## CaTaN$_2$ (calcium tantalum nitride) (space group R-3m), (10-10) slab, film thickness 5.4 Å
hybrid DFT (HSE06) results
WF: 3.80 eV

## NbRu3Co2Al4 (space group P4mm), (110) surface, 8.5 Å film
HISS results
WF: 4.68 eV

## intermetallic CaMgAu$_2$ (110) surface (space group P4/mmm), film thickness 12.1 Å
r2SCAN+SOC results
WF: 3.33 eV

## CuPtSb (copper platinum antimonide) (space group F-43m), (110) slab, film thickness 12.9 Å
BLYP results
WF: 4.42 eV

## L12 TiIr3 (space group Pm-3m), (111) surface, 11.1 Å film
optB88-vdW results
WF: 5.28 eV

## SrAu2Zn2 (space group I4/mmm), (100) surface, 8.4 Å film
hybrid DFT (HSE06) results
WF: 3.61 eV

## intermetallic Y$_2$PdAuAl$_4$ (010) surface (space group Amm2), film thickness 4.3 Å
WC results
WF: 3.61 eV

## intermetallic TiTaIn$_2$ (110) surface (space group P4/mmm), film thickness 4.1 Å
DFT-PBEsol results
WF: 4.23 eV